First-principles data

crystal & space group & method & formation energy [eV per atom] \\
\hline
LaCN$_{2}$F & P2$_{1}$/m, monoclinic & PBEsol & -1.75 \\